| Crystal | Space group | Theory | Result |
|---|---|---|---|
| NbNiLaBaO6 | P1, triclinic | r²SCAN+U | mean Bader charge (Ba) 1.57 e; mean Bader charge (La) 2.17 e; mean Bader charge (Ni) 1.35 e; mean Bader charge (Nb) 2.80 e; mean Bader charge (O) -1.31 e |
| CePtBr6 | C2/m | r²SCAN+rVV10 | mean Bader charge (Ce) 2.01 e; mean Bader charge (Pt) 0.34 e; mean Bader charge (Br) -0.39 e |
| BiLaTl2Se4 | P2/m, monoclinic | r²SCAN+rVV10 | mean Bader charge (Tl) 0.56 e; mean Bader charge (La) 1.82 e; mean Bader charge (Bi) 1.16 e; mean Bader charge (Se) -1.02 e |
| PuWB3 | P21/m | r2SCAN | mean Bader charge (Pu) 1.13 e; mean Bader charge (W) 0.91 e; mean Bader charge (B) -0.68 e |
| Be2MgBaF8 | C2/m, monoclinic | r2SCAN | mean Bader charge (Ba) 1.77 e; mean Bader charge (Mg) 1.80 e; mean Bader charge (Be) 1.78 e; mean Bader charge (F) -0.89 e |
| FeLi8O6 | P-1, triclinic | r²SCAN+U | mean Bader charge (Li) 0.88 e; mean Bader charge (Fe) 1.91 e; mean Bader charge (O) -1.49 e |
| Sn6InMg5 | Immm, orthorhombic | r2SCAN | mean Bader charge (Mg) 1.47 e; mean Bader charge (In) -0.21 e; mean Bader charge (Sn) -1.19 e |
| ZnTi2 | Cmcm, orthorhombic | r2SCAN | mean Bader charge (Ti) 0.65 e; mean Bader charge (Zn) -1.29 e |
| PdSr2P2 | C2/m, monoclinic | r2SCAN | mean Bader charge (Sr) 1.41 e; mean Bader charge (Pd) -0.57 e; mean Bader charge (P) -1.13 e |
| Fr2DyAgCl6 | Fm-3m | r²SCAN+rVV10 | mean Bader charge (Fr) 0.89 e; mean Bader charge (Ag) 0.65 e; mean Bader charge (Dy) 2.10 e; mean Bader charge (Cl) -0.76 e |
| Na2Ni2PtO6 | C2/m | r²SCAN+U | mean Bader charge (Na) 0.88 e; mean Bader charge (Ni) 1.43 e; mean Bader charge (Pt) 1.59 e; mean Bader charge (O) -1.03 e |
| PdAgCl6 | C2/c, monoclinic | r²SCAN+rVV10 | mean Bader charge (Ag) 0.85 e; mean Bader charge (Pd) 1.04 e; mean Bader charge (Cl) -0.31 e |
| Ga2Zn4Ti3 | C2/m, monoclinic | r2SCAN | mean Bader charge (Ti) 1.17 e; mean Bader charge (Zn) -0.51 e; mean Bader charge (Ga) -0.72 e |
| Ga2Y2Ca | P4/mbm, tetragonal | r2SCAN | mean Bader charge (Ca) 1.19 e; mean Bader charge (Y) 1.41 e; mean Bader charge (Ga) -1.97 e |
| PbTl2Fr2 | C2/c, monoclinic | r2SCAN | mean Bader charge (Fr) 0.65 e; mean Bader charge (Tl) -0.34 e; mean Bader charge (Pb) -0.63 e |
| Mo2Ti4C3Sb3 | C2/c, monoclinic | r2SCAN | mean Bader charge (Ti) 1.50 e; mean Bader charge (Mo) 0.91 e; mean Bader charge (C) -1.84 e; mean Bader charge (Sb) -0.77 e |
| SrRh6GeAs3 | P-6m2 | r2SCAN | mean Bader charge (Sr) 1.36 e; mean Bader charge (Rh) -0.24 e; mean Bader charge (Ge) 0.46 e; mean Bader charge (As) -0.12 e |
| Cr2Ag2SiS6 | C2/m, monoclinic | r2SCAN | mean Bader charge (Ag) 0.42 e; mean Bader charge (Cr) 1.41 e; mean Bader charge (Si) 2.52 e; mean Bader charge (S) -1.03 e |
| FeTi2Ge2 | C2/m, monoclinic | r2SCAN | mean Bader charge (Ti) 1.30 e; mean Bader charge (Fe) -0.30 e; mean Bader charge (Ge) -1.15 e |
| In3SI7 | P3m1, trigonal | r²SCAN+rVV10 | mean Bader charge (In) 1.26 e; mean Bader charge (S) -0.87 e; mean Bader charge (I) -0.42 e |
| CoFr3O3 | P21/m, monoclinic | r²SCAN+U+rVV10 | mean Bader charge (Fr) 0.83 e; mean Bader charge (Co) 1.31 e; mean Bader charge (O) -1.26 e |
| Ba5P8 | C2/m | r²SCAN+rVV10 | mean Bader charge (Ba) 1.35 e; mean Bader charge (P) -0.84 e |
| C26H31N3O6 | P1, triclinic | r²SCAN+rVV10 | mean Bader charge (C) 0.32 e; mean Bader charge (H) 0.06 e; mean Bader charge (O) -1.21 e; mean Bader charge (N) -0.96 e |
| Cu4Tm3Ge4 | Immm, orthorhombic | r2SCAN | mean Bader charge (Tm) 1.60 e; mean Bader charge (Cu) -0.24 e; mean Bader charge (Ge) -0.96 e |
| Ag4TlF7 | P-1, triclinic | r2SCAN | mean Bader charge (Tl) 1.94 e; mean Bader charge (Ag) 0.76 e; mean Bader charge (F) -0.71 e |
| BiRh4Mg3 | R-3m, rhombohedral | r2SCAN | mean Bader charge (Mg) 1.59 e; mean Bader charge (Rh) -1.29 e; mean Bader charge (Bi) 0.36 e |
| ZnPt2Ni | Pmmm, orthorhombic | r2SCAN | mean Bader charge (Ni) 0.45 e; mean Bader charge (Pt) -0.56 e; mean Bader charge (Zn) 0.67 e |
| PtCu5Au2 | I4/mmm | r2SCAN | mean Bader charge (Pt) -0.71 e; mean Bader charge (Cu) 0.27 e; mean Bader charge (Au) -0.31 e |
| PmHTe | P-6m2, hexagonal | r2SCAN | mean Bader charge (Pm) 1.74 e; mean Bader charge (H) -0.62 e; mean Bader charge (Te) -1.12 e |
| La3C2I3 | C2221, orthorhombic | r²SCAN+rVV10 | mean Bader charge (La) 1.61 e; mean Bader charge (C) -1.32 e; mean Bader charge (I) -0.73 e |
| Cu2ScP2 | P-3m1, trigonal | r2SCAN | mean Bader charge (Sc) 1.67 e; mean Bader charge (Cu) 0.29 e; mean Bader charge (P) -1.12 e |
| Co2Y3Si3 | Cmcm, orthorhombic | r2SCAN | mean Bader charge (Y) 1.60 e; mean Bader charge (Co) -0.70 e; mean Bader charge (Si) -1.14 e |